At the RPBE on rescaled rev-vdW-DF2 geometries level, subsurface nitrogen occupying an interstitial position in Cu(100) (most favorable subsurface site in the top 2.15 Å for the most weakly adsorbed atom at a coverage of 5.1 N atoms per nm² (3 per supercell), the rest left on the surface) (remark: the same calculation in rev-vdW-DF2 missed its lab check on pure metals; reference state: metastable, as a structure with two adatoms bonded lies lower) shows an energy relative to N on the surface of 1.00 eV.
At the HSE06 on r²SCAN geometries level, an extra Ca atom in amorphous TiO2 (charge +2, mean over cells) (remark: not checked against measurements; a learned potential made the glass; a lower path may be missing) shows a barrier to migrate 10 Å from its lowest site of 2.96 eV.
According to HSE06 ΔSCF on r²SCAN+rVV10 geometries, a C atom (bonded to O and 2 C; one of 2 alike) of intact adsorbed acetylacetone (enol) on hydroxylated monoclinic HfO2(001), with 7.6 bridging OH per nm² (coverage 0.95 per nm²) (remark: its lab check passed, but had no case like this; at best metastable, as a reacted form is lower; less sure, as electrons probably drifted into a level that the hole pulls down) has a core-level C 1s binding energy (from the vacuum level of the adsorbate-free surface, calibrated to one measured line) of 292.78 eV.
At the rev-vdW-DF2 level, ZrCl adsorbate on D0₂₃-type ZrAl3(110), Al termination (remark: this method missed its lab check) shows a formation energy (against Zr(s), HCl(g) and H2(g)) of -2.05 eV.